Computed values

Compound, Symmetry, System, Theory, Result
monoclinic HfO2, #14, "Si_{Hf}–W_{Hf} complex, charge +1, spin 1/2, about C1 symmetry, nucleus: Hf with 7 O at 2.07 to 2.24 Å, 3.47 Å from the atom with the most spin", HSE06, net spin on the atom (in its Voronoi cell) 0.003 electrons; net d spin on the atom (in its PAW sphere) 0.003 electrons
3C-SiC, F-43m, "W on Si's site, 3C polytype, charge +1, spin 1/2, about D2d symmetry, nucleus: Si with 4 C at 1.88 to 1.89 Å, 5.34 Å from the atom with the most spin, mean of 8 alike", HSE06, net spin on the atom (in its Voronoi cell) 0.001 electrons